Simulation summary

AlZn$_2$AuCa [Imm2, orthorhombic] was studied in r2SCAN, where its states at the Fermi level per eV per atom of its element (Ca 3d) equals 0.53, its states at the Fermi level per eV per atom of its element (Au 5d) equals 0.090, its states at the Fermi level per eV per atom of its element (Zn 3d) equals 0.011 and its states at the Fermi level per eV per atom of its element (Al 3p) equals 0.69.
Within r2SCAN+rVV10, La$_4$Sb$_3$As [Cmmm, orthorhombic] is found to have a plasma frequency of 0.82 eV, a rms Fermi velocity of 3.60 ×10⁵ m/s, a resistivity times mean free path of 283 ×10⁻¹⁶ Ω m², a lowest plasma frequency of 0.78 eV, a highest plasma frequency of 0.90 eV and a resistivity times mean free path along best axis of 244 ×10⁻¹⁶ Ω m².
AlGaHgTe$_4$ [I-4, tetragonal] was studied in r2SCAN+rVV10, where its mean Bader charge (Hg) equals 0.15 e, its mean Bader charge (Ga) equals 0.70 e, its mean Bader charge (Al) equals 1.98 e and its mean Bader charge (Te) equals -0.71 e.
Within r2SCAN, Pt$_3$BaGeSi [Cmcm, orthorhombic] is found to have a mean interband ε2 from 800 to 2500 nm of 18.
Sn$_4$Cu$_2$Rh [R-3m, rhombohedral] was studied in r2SCAN, where its interband ε2 (3 eV) equals 14 and its interband ε2 (5 eV) equals 7.1.
HfCu$_2$RbCl$_8$ [P-1, triclinic] was studied in r2SCAN+rVV10 shifted to the HSE06 gap, where its theoretical onset above band gap equals 0.01 eV, its onset of direct absorption at 10 per μm equals 1.10 eV, its direct absorption at 589 nm equals 1.2 per μm and its efficiency of an ideal solar cell 0.5 μm thick by direct absorption equals 22.1 %.
Within r2SCAN, BaPt3In4 [P4/mmm] is found to have a quadrupole coupling size (In) of 53.3 MHz and a highest NQR line (In) of 8.83 MHz.
AlZn$_2$Y$_3$ [P-3m1, trigonal] was studied in r2SCAN, where its mean Bader charge (Y) equals 1.44 e, its mean Bader charge (Zn) equals -1.35 e and its mean Bader charge (Al) equals -1.63 e.
Within r2SCAN, ZnRu$_5$Sc$_2$B$_2$ [P4/mbm, tetragonal] is found to have a formation energy of -0.5 eV/atom.
Within r2SCAN, YZnIn [Imm2] is found to have a states at the Fermi level per eV per atom of its element (Y 4d) of 0.99, a states at the Fermi level per eV per atom of its element (Zn 3d) of 0.012, a states at the Fermi level per eV per atom of its element (In 5s) of 0.013 and a states at the Fermi level per eV per atom of its element (In 5p) of 0.18.
Within r2SCAN, Au$_3$Ba$_8$ [R-3, rhombohedral] (remark: metallic, and in good metals electrons carry most of the heat) is found to have a bulk over shear modulus of 2.41, a longitudinal sound speed of 1.97 km/s, a transverse sound speed of 1.02 km/s, a mean sound speed of 1.14 km/s, a Debye temperature of 93 K and a minimum lattice thermal conductivity of 0.17 W/(m K).
Within r2SCAN, InGa8 [I4/mmm] is found to have a field gradient Vzz (In) of 2.47 ×10²¹ V/m², a field gradient's asymmetry (In) of 0.00, a quadrupole coupling size (In) of 46.1 MHz and a highest NQR line (In) of 7.69 MHz.